Computed values

3C-silicon carbide in F-43m, Al–B complex (Al<sub>Si</sub>–B<sub>Si</sub>), 3C polytype, charge -1, spin 1/2, about Cs symmetry, nucleus: C with 4 Si at 1.88 to 1.89 Å, 2.97 Å from the atom with the most spin, mean of 2 alike
functional: HSE06
¹³C hyperfine tensor eigenvalue with the smallest absolute value: 2.45 MHz
intermediate-magnitude principal value of the ¹³C hyperfine tensor: 2.82 MHz
largest-magnitude principal value of the ¹³C hyperfine tensor: 15.9 MHz
core spin-polarisation contribution to the ¹³C Fermi contact term: -4.83 MHz

cubic diamond (carbon), Ge–N complex (Ge<sub>C</sub>–N<sub>C</sub>), charge 0, spin 1/2, about Cs symmetry, nucleus: C with 4 C at 1.49 to 1.55 Å, 1.49 Å from the atom with the most spin, mean of 2 alike
functional: HSE06
¹³C hyperfine tensor eigenvalue with the smallest absolute value: -24.6 MHz
intermediate-magnitude principal value of the ¹³C hyperfine tensor: -27.1 MHz
largest-magnitude principal value of the ¹³C hyperfine tensor: -28.1 MHz
core spin-polarisation contribution to the ¹³C Fermi contact term: 3.24 MHz